DFT results

formula & space group & system & method & remark & result \\
\hline
Ti4TaRu & C2/m & Zr substituting for Ti (next to 1 Ru), 1 in 24 & r2SCAN meta-GGA & - & lattice parameter along the a axis 9.547 angstrom; length of lattice vector b 4.518 angstrom; unit-cell parameter c 5.554 angstrom; average distance from the dopant site to its nearest neighbor 2.622 angstrom; change in cell volume per atom 0.917 % \\
Ga$_{2}$AlB$_{2}$As$_{5}$ & Cm, No. 8 & (010) facet, 7.4-Å-thick slab & TM & - & ionization potential (IP) 5.19 eV \\
RhBi2 & P-1 & neutral Rh vacancy (site 2 of 2), 24-atom cell, Bi-rich & r2SCAN meta-GGA & - & defect formation energy 0.60 eV \\
scandium aluminum silicide (ScAl$_{2}$Si$_{2}$) & P$\bar{3}$m1, No. 164 & (0001) facet, 18.5-Å-thick slab & EV93 & - & DOS within ~0.2 eV of E$_{F}$ 0.427 states/eV per atom \\
Sr$_{2}$HgO$_{2}$Br$_{2}$ & C2/m, No. 12 & neutral mercury monovacancy, calculated in a cell of 28 atoms & DD-RSH-CAM & - & calculated maximum bandgap in the neighbourhood of the Fermi energy 4.854 eV; calculated E$_{LUMO}$ − E$_{HOMO}$ 4.854 eV; net magnetic moment of the simulation cell (spin only) 2 Bohr magnetons; largest atomic spin magnetic moment 0.933 Bohr magnetons \\
Sr$_{2}$ZnNBi & P2$_{1}$/m, No. 11 & - & SCAN+rVV10 & doubtful: the gap is so narrow that the bands may be inverted & directional harmonic mean hole mass ⟨1/m$_{h}$*⟩⁻¹ 0.054 m₀ \\
Hf$_{3}$ZrS$_{5}$Te$_{3}$ & Pm, No. 6 & neutral sulfur monovacancy (site 2 of 5), calculated in a cell of 24 atoms & HSE06+D3(BJ) & doubtful: the moment doesn't fit the electron count, so bands are partly filled on this k-mesh & calculated E$_{LUMO}$ − E$_{HOMO}$ 0.000 eV; net magnetic moment of the simulation cell (spin only) 1.5 Bohr magnetons; largest atomic spin magnetic moment 0.250 Bohr magnetons \\
Pd$_{10}$Au$_{2}$In$_{3}$Bi intermetallic & Pmmm, No. 47 & - & PET-OMAD-S (machine-learned potential) & - & v$_{t}$ (polycrystal) 2.065 km/s; θ$_{D}$ from elastic constants 272.9 K \\
Y$_{2}$Rh$_{2}$Zn intermetallic & C2/c, No. 15 & (010) facet, 5.3-Å-thick slab & WC & - & work function Φ 2.58 eV \\
cesium strontium bromide (CsSrBr$_{3}$) & R3c, No. 161 & (11$\bar{2}$0) facet, 12.5-Å-thick slab & SCAN+rVV10 & - & electron affinity (EA) 2.05 eV \\
LiLuSTe & P3m1, No. 156 & (11$\bar{2}$0) facet, 12.2-Å-thick slab & DFT-LDA & doubtful: it includes the strain energy of another functional's geometry & surface energy σ 0.67 J m⁻² \\
CaZnSn intermetallic & F$\bar{4}$3m, No. 216 & - & HSE06 hybrid DFT & doubtful: it includes the strain energy of another functional's geometry & enthalpy of formation -0.46 eV atom⁻¹ \\